With r²SCAN+rVV10, we obtain for a P-3m1 Sb<sub>2</sub>Te(0001)/P6<sub>3</sub>/mmc Os(0001) junction a work of separation of 2.03 J/m², a shortest distance across of 2.62 Å and a contact potential of -1.46 eV.
With r²SCAN+rVV10, we obtain for a Fm-3m Co<sub>2</sub>FeGa(100)/Pnma CoB(210) junction a work of separation of 4.70 J/m², a shortest distance across of 1.92 Å and a contact potential of -1.11 eV.
Calculations on R-3m MgAl2Se4(0001) on F-43m BP(110) with r²SCAN+rVV10 yield a work of separation of 0.255 J/m², a shortest distance across of 3.69 Å and an interface dipole of -0.244 eV.
Calculations on Pm-3m MgAu(100) on P213 CoSi(100) with r²SCAN+rVV10 yield a work of separation of 2.34 J/m², a shortest distance across of 2.37 Å and a contact potential of 0.194 eV.